DFT results

We ran HSE06 on interstitial ruthenium (Ru_i) in ordered Mg0.5Zn0.5O (space group Pmc2_1) (an ordered alloy) and found that its d_min(Ru–O), q = +4 is 1.91 Å, its d_min(Ru–O), q = +3 is 2.03 Å, its d_min(Ru–O), q = +2 is 2.15 Å and its d_min(Ru–O), q = 0 is 1.92 Å.
When ruthenium incorporated on the barium sublattice (Ru_Ba) in rhombohedral BTO (space group R3m) is calculated with DD-RSH-CAM, the d_min(Ru–O), q = +4 is 1.58 Å, the off-center distance of the Ru dopant, charge state +4 is 1.11 Å, the d_min(Ru–O), q = +2 is 1.88 Å, the off-center distance of the Ru dopant, charge state +2 is 1.01 Å, the d_min(Ru–O), q = +1 is 1.88 Å and the off-center distance of the Ru dopant, charge state +1 is 0.99 Å.
When ruthenium incorporated on the zirconium sublattice (Ru_Zr) in orthorhombic PZO is calculated with HSE06, the d_min(Ru–O), q = +3 is 1.74 Å, the off-center distance of the Ru dopant, charge state +3 is 0.12 Å, the d_min(Ru–O), q = +2 is 1.79 Å, the off-center distance of the Ru dopant, charge state +2 is 0.10 Å, the d_min(Ru–O), q = +1 is 1.91 Å and the off-center distance of the Ru dopant, charge state +1 is 0.07 Å.